[DFT (r2SCAN)] amorphous In-Ga-Zn oxide (In:Ga:Zn = 3:2:1), Ga atom (bonded to 5 O; 3.71 Å from the defect) at interstitial H (charge -1; as H on metal; nearest metals In at 1.8 Å, Ga at 1.9 Å, Ga at 2.3 Å, In at 2.6 Å and Ga at 3.7 Å) (remark: not checked against measurements; a learned potential made the glass; usually not the lowest form at this charge; includes a lasting rearrangement of the glass; without the cell's charged background, about 0.2 eV higher per unit of positive charge; with the core hole its sign may differ): initial-state contribution to the Ga 1s binding energy shift from the average over Ga atoms in the defect-free film = -0.01 eV, defect-induced initial-state shift in the Ga 1s binding energy of the same atom = -0.02 eV
[DFT (r2SCAN)] a-In-Ga-O (cation ratio In:Ga = 1:5), Ga atom (bonded to 5 O; to 4 O without the defect; 2.29 Å from the defect) at interstitial H (charge -1; as a hydroxyl; nearest metals Ga at 2.3 Å, Ga at 2.7 Å, Ga at 2.7 Å, Ga at 2.7 Å and In at 2.8 Å) (remark: not checked against measurements; a learned potential made the glass; metals trap two of the electrons, and in HSE06 such forms are almost never as stable as charge +1; includes a lasting rearrangement of the glass; without the cell's charged background, about 0.2 eV higher per unit of positive charge; with the core hole its sign may differ): initial-state contribution to the Ga 1s binding energy shift from the average over Ga atoms in the defect-free film = -0.09 eV, defect-induced initial-state shift in the Ga 1s binding energy of the same atom = 0.21 eV
[DFT (r2SCAN)] non-crystalline Ga2O3, Ga atom (with a share of the trapped electrons; neighbours O at 1.81, 1.85 and 2.02 Å; nearest metal Ga at 2.40 Å; 1.7 Å from the defect) at an O vacancy with one H 2.3 Å away (charge -1; as H on metal; the missing O was bonded to 3 Ga; the metals nearest to the vacant site are Ga at 1.0 Å, Ga at 1.7 Å, Ga at 3.0 Å, Ga at 3.5 Å and Ga at 3.6 Å) (remark: not checked against measurements; a learned potential made the glass; metals trap two of the electrons; includes a lasting rearrangement of the glass; without the cell's charged background, about 0.2 eV higher per unit of positive charge; with the core hole its sign may differ): initial-state contribution to the Ga 1s binding energy shift from the average over Ga atoms in the defect-free film = -0.34 eV, defect-induced initial-state shift in the Ga 1s binding energy of the same atom = -0.20 eV
[DFT (r2SCAN)] amorphous In-Ga-Zn oxide (In:Ga:Zn = 1:4:1), Ga atom (neighbours O at 1.86, 1.86, 1.86 and 1.87 Å; nearest metal Ga at 2.86 Å; 2.34 Å from the defect) at an O vacancy (charge +2; the missing O was bonded to 1 In and 3 Ga; nearest metals Ga at 2.1 Å, Ga at 2.2 Å, Ga at 2.3 Å, In at 2.5 Å and Ga at 3.1 Å) (remark: not checked against measurements; a learned potential made the glass; includes a lasting rearrangement of the glass; without the cell's charged background, about 0.2 eV higher per unit of positive charge; with the core hole its sign may differ): initial-state contribution to the Ga 1s binding energy shift from the average over Ga atoms in the defect-free film = 0.49 eV, defect-induced initial-state shift in the Ga 1s binding energy of the same atom = 0.36 eV
[DFT (r2SCAN)] a-In-Ga-O (cation ratio In:Ga = 2:1), Ga atom (bonded to 4 O; 3.25 Å from the defect) at an O vacancy holding two H (charge +2; as one H on metal and a hydroxyl; the missing O was bonded to 2 In and 2 Ga; nearest metals Ga at 1.8 Å, Ga at 1.9 Å, In at 2.7 Å, In at 3.2 Å and Ga at 3.5 Å) (remark: not checked against measurements; a learned potential made the glass; includes a lasting rearrangement of the glass; without the cell's charged background, about 0.2 eV higher per unit of positive charge; with the core hole its sign may differ): initial-state contribution to the Ga 1s binding energy shift from the average over Ga atoms in the defect-free film = -0.08 eV, defect-induced initial-state shift in the Ga 1s binding energy of the same atom = 0.01 eV
[DFT (r2SCAN)] a-Ga-Zn-O (cation ratio Ga:Zn = 1:1), Ga atom (bonded to 4 O; 2.50 Å from the defect) at an O vacancy (charge 0; the missing O was bonded to 2 Ga and 1 Zn; nearest metals Zn at 1.5 Å, Ga at 1.6 Å, Ga at 2.5 Å, Zn at 3.0 Å and Ga at 3.3 Å) (remark: not checked against measurements; a learned potential made the glass; with the core hole its sign may differ): initial-state contribution to the Ga 1s binding energy shift from the average over Ga atoms in the defect-free film = 0.37 eV, defect-induced initial-state shift in the Ga 1s binding energy of the same atom = 0.19 eV
[DFT (r2SCAN)] a-Ga-Zn-O (cation ratio Ga:Zn = 2:1), Ga atom (with a share of the trapped electrons; neighbours O at 1.87, 1.94 and 1.95 Å; nearest metal Zn at 2.33 Å; 5.92 Å from the defect) at interstitial H (charge -1; as a hydroxyl; nearest metals Zn at 2.3 Å, Ga at 2.4 Å, Zn at 2.9 Å, Ga at 2.9 Å and Ga at 3.1 Å) (remark: not checked against measurements; a learned potential made the glass; metals trap two of the electrons; includes a lasting rearrangement of the glass; without the cell's charged background, about 0.2 eV higher per unit of positive charge; with the core hole its sign may differ): initial-state contribution to the Ga 1s binding energy shift from the average over Ga atoms in the defect-free film = -0.53 eV, defect-induced initial-state shift in the Ga 1s binding energy of the same atom = -0.76 eV
[DFT (r2SCAN)] amorphous Ga-Zn oxide (Ga:Zn = 5:1), Ga atom (neighbours O at 1.80, 1.81 and 1.82 Å; H at 1.66 Å; nearest metal Ga at 3.06 Å; 1.66 Å from the defect) at an O vacancy holding one H (charge +1; as H on metal; the missing O was bonded to 3 Ga and 1 Zn; nearest metals Ga at 1.7 Å, Ga at 2.1 Å, Ga at 2.3 Å, Zn at 2.8 Å and Ga at 3.5 Å) (remark: not checked against measurements; a learned potential made the glass; without the cell's charged background, about 0.2 eV higher per unit of positive charge; with the core hole its sign may differ): initial-state contribution to the Ga 1s binding energy shift from the average over Ga atoms in the defect-free film = 0.43 eV, defect-induced initial-state shift in the Ga 1s binding energy of the same atom = 0.37 eV
[DFT (r2SCAN)] amorphous In-Ga-Zn-O (In:Ga:Zn = 1:1:2), Ga atom (bonded to 4 O; 2.80 Å from the defect) at interstitial H (charge -1; as a hydroxyl; nearest metals Ga at 2.3 Å, Zn at 2.5 Å, Ga at 2.5 Å, Ga at 2.8 Å and Zn at 3.0 Å) (remark: not checked against measurements; a learned potential made the glass; metals trap two of the electrons, and in HSE06 such forms are almost never as stable as charge +1; includes a lasting rearrangement of the glass; without the cell's charged background, about 0.2 eV higher per unit of positive charge; with the core hole its sign may differ): initial-state contribution to the Ga 1s binding energy shift from the average over Ga atoms in the defect-free film = -0.16 eV, defect-induced initial-state shift in the Ga 1s binding energy of the same atom = -0.15 eV
[DFT (r2SCAN)] a-Ga-Zn-O (cation ratio Ga:Zn = 1:5), Ga atom (bonded to 4 O; 3.20 Å from the defect) at an O vacancy holding two H (charge +2; as one H on metal and a hydroxyl; the missing O was bonded to 1 Ga and 3 Zn; nearest metals Ga at 1.8 Å, Zn at 1.9 Å, Zn at 2.5 Å, Ga at 3.2 Å and Zn at 3.2 Å) (remark: not checked against measurements; a learned potential made the glass; without the cell's charged background, about 0.2 eV higher per unit of positive charge; with the core hole its sign may differ): initial-state contribution to the Ga 1s binding energy shift from the average over Ga atoms in the defect-free film = 0.33 eV, defect-induced initial-state shift in the Ga 1s binding energy of the same atom = 0.39 eV
[DFT (r2SCAN)] amorphous In-Ga-Zn oxide (In:Ga:Zn = 2:3:1), Ga atom (bonded to 4 O; 2.68 Å from the defect) at an O vacancy holding one H (charge +1; as H on metal; the missing O was bonded to 3 In and 1 Ga; nearest metals In at 2.3 Å, In at 2.4 Å, Ga at 2.4 Å, In at 2.5 Å and Ga at 2.8 Å) (remark: not checked against measurements; a learned potential made the glass; without the cell's charged background, about 0.2 eV higher per unit of positive charge; with the core hole its sign may differ): initial-state contribution to the Ga 1s binding energy shift from the average over Ga atoms in the defect-free film = -0.09 eV, defect-induced initial-state shift in the Ga 1s binding energy of the same atom = 0.16 eV
[DFT (r2SCAN)] a-In-Ga-O (cation ratio In:Ga = 1:2), Ga atom (neighbours O at 1.80, 1.82, 1.90 and 1.99 Å; nearest metal Ga at 2.97 Å; 2.1 Å from the defect) at an O vacancy (charge +2; the missing O was bonded to 1 In and 2 Ga; nearest metals Ga at 2.1 Å, Ga at 2.2 Å, In at 2.9 Å, In at 3.3 Å and Ga at 3.4 Å) (remark: not checked against measurements; a learned potential made the glass; without the cell's charged background, about 0.2 eV higher per unit of positive charge; with the core hole its sign may differ): initial-state contribution to the Ga 1s binding energy shift from the average over Ga atoms in the defect-free film = 0.36 eV, defect-induced initial-state shift in the Ga 1s binding energy of the same atom = 0.74 eV